{"formula": "C7Hf2Nb2Ta3", "sg": "R-3m, no. 166", "case": "Zr substituting for Ta (Zr_{Ta}) (site 1 of 2), Zr doping level: 11.1%", "xc": "r2SCAN meta-GGA", "D(E) averaged from about 0.4 eV below to about 0.4 eV above E_F [states/eV per atom]": 0.266}
{"formula": "C7Hf5Ti2", "sg": "P-1, no. 2", "case": "O substituting for C (O_{C}) (site 2 of 4), 1 in every 14 substituted", "xc": "HSE06 hybrid DFT", "D(E) averaged from about 0.4 eV below to about 0.4 eV above E_F [states/eV per atom]": 0.117}
{"formula": "Co3Ir3Mo2", "sg": "P-6m2, no. 187", "xc": "DFT (PBEsol)", "D(E) averaged from about 0.4 eV below to about 0.4 eV above E_F [states/eV per atom]": 0.803, "spin polarization around the Fermi energy [%]": 3.69, "maximum local spin moment [Bohr magnetons]": 0.586}
{"formula": "AuNi5Se8", "sg": "I-4m2, no. 119", "case": "Bi substituting for Se (Bi_{Se}) (next to 1 Au and 3 Ni), 1 in every 16 substituted", "xc": "r2SCAN meta-GGA", "D(E) averaged from about 0.4 eV below to about 0.4 eV above E_F [states/eV per atom]": 0.578}